[DFT (PBEsol)] Ti on Hf's site in a stack of monoclinic HfO2(010) between Mo(110) electrodes, 2.6 Å from the electrode's outer plane at interface 1, at a site bonded to 1 Mo + 5 O, 9.4×10¹³ per cm² (remark: one site in one model; only its sign was checked against measurements): shift in electron barrier height (positive if the EWF increases) = 0.07 eV
[LAK] substitutional Al at the Ti site in an amorphous ZrO2 stack between TiN(001) electrodes with 5.2 extra O/nm², outermost electrode layer at interface 1, site coordinated by 5 N + 1 O, 8.6×10¹³ cm⁻² (remark: one site in one model; another form of the defect shifts it differently; only its sign was checked against measurements): shift in electron barrier height (positive if the EWF increases) = 0.04 eV
[r2SCAN meta-GGA] Si on Ta's site in a stack of amorphous Ta2O5 between TiN(001) electrodes with 5.2 more O per nm², 2.7 Å from the electrode's outer plane at interface 1, at a site bonded to 1 N + 6 O, 8.6×10¹³ per cm² (remark: one site in one model; only its sign was checked against measurements): shift in electron barrier height (positive if the EWF increases) = -0.16 eV
[r2SCAN meta-GGA] interstitial C in a stack of monoclinic HfO2(010) between TiN(001) electrodes with 7.5 more O per nm², 0.7 Å from the electrode's outer plane at interface 1, 9.4×10¹³ per cm² (remark: one site in one model; another form of the defect shifts it differently; only its sign was checked against measurements): shift in electron barrier height (positive if the EWF increases) = 0.02 eV